With r2SCAN+D3(BJ), we obtain for a (1 0 1) slab of Sn4SbAs2 [I-42m] (5.2 Å film) a workfunction of 4.60 eV.

With MACE-MPA-0 (machine-learned potential), we obtain for V12GaCoRh2 [Fm-3] a Hill-averaged shear modulus GH of 72.08 GPa, a Young's modulus E in the Hill approximation of 189.2 GPa, a maximum phonon frequency at Γ (simulation cell) of 185.9 cm-1, an energy of mixing ΔE_mix (reference states: V6GaRh and V6CoRh, both in space group Pm-3) of -0.270 meV/atom, a VRH Poisson's ratio of 0.312 and a longitudinal sound speed in the polycrystalline material of 5.955 km s⁻¹.